Computed values

| Formula | Symmetry | Theory | Result |
|---|---|---|---|
| monoclinic CeIn2GaCl6 | P21/c, No. 14 | r²SCAN+U | nearest neighbours (Ce–Cl) 2.76 Å; nearest neighbours (Ga–Cl) 2.99 Å; nearest neighbours (In–Cl) 3.02 Å |
| monoclinic RbHg3Br7 | C2/m, No. 12 | r²SCAN+rVV10 | nearest neighbours (Hg–Br) 2.47 Å; nearest neighbours (Rb–Br) 3.33 Å |
| monoclinic C6H4CuN6O2 | P21/m, No. 11 | r²SCAN+rVV10 | nearest neighbours (C–H) 1.08 Å; nearest neighbours (C–O) 1.24 Å; nearest neighbours (N–N) 1.31 Å; nearest neighbours (C–N) 1.33 Å; nearest neighbours (Cu–O) 1.96 Å |
| hexagonal Sr4Pd5Zn3 | P-6m2, No. 187 | DFT (r2SCAN) | nearest neighbours (Pd–Pd) 2.54 Å; nearest neighbours (Pd–Zn) 2.54 Å; nearest neighbours (Sr–Pd) 3.27 Å |
| cubic Rh3Bi | Pm-3m, No. 221 | DFT (r2SCAN) | nearest neighbours (Rh–Bi) 2.83 Å; nearest neighbours (Rh–Rh) 2.83 Å |
| orthorhombic TaVFe | Imma, No. 74 | DFT (r2SCAN) | nearest neighbours (Fe–Fe) 2.46 Å; nearest neighbours (V–Fe) 2.46 Å; nearest neighbours (Ta–Fe) 2.88 Å |
| rhombohedral silver hexafluorotantalate | R-3, No. 148 | DFT (r2SCAN) | nearest neighbours (Ta–F) 1.91 Å; nearest neighbours (Ag–F) 2.45 Å |
| hexagonal CaRhO3 | P6322, No. 182 | DFT (r2SCAN) | nearest neighbours (Rh–O) 2.00 Å; nearest neighbours (Ca–O) 2.37 Å |
| rhombohedral Tl3Np3ZrS8 | R-3m, No. 166 | r²SCAN+rVV10 | nearest neighbours (Zr–S) 2.60 Å; nearest neighbours (Np–S) 2.77 Å; nearest neighbours (Tl–S) 3.19 Å |
| rhombohedral BiSn2S4 | R-3m, No. 166 | r²SCAN+rVV10 | nearest neighbours (Sn–S) 2.63 Å; nearest neighbours (Bi–S) 2.83 Å |
| Ti2InGa | P4/mmm | DFT (r2SCAN) | nearest neighbours (Ti–Ga) 2.76 Å; nearest neighbours (In–In) 2.90 Å |
| orthorhombic Mg14GaBi | Amm2, No. 38 | DFT (r2SCAN) | nearest neighbours (Mg–Ga) 3.10 Å; nearest neighbours (Mg–Mg) 3.12 Å; nearest neighbours (Mg–Bi) 3.15 Å |
| KBa4Sb3O12 | Im-3m | DFT (r2SCAN) | nearest neighbours (Sb–O) 1.86 Å; nearest neighbours (K–O) 2.35 Å; nearest neighbours (Ba–O) 2.98 Å |
| monoclinic KPt3AlO8 | Cm, No. 8 | DFT (r2SCAN) | nearest neighbours (Al–O) 1.86 Å; nearest neighbours (Pt–O) 1.97 Å; nearest neighbours (K–O) 2.88 Å |
| ScMg3Zn8 | P3m1 | DFT (r2SCAN) | nearest neighbours (Zn–Zn) 2.52 Å; nearest neighbours (Mg–Zn) 2.99 Å; nearest neighbours (Sc–Zn) 2.99 Å |
| orthorhombic Cs2CuMgCl5 | Cmc21, No. 36 | r²SCAN+rVV10 | nearest neighbours (Cu–Cl) 2.22 Å; nearest neighbours (Mg–Cl) 2.40 Å; nearest neighbours (Cs–Cl) 3.34 Å |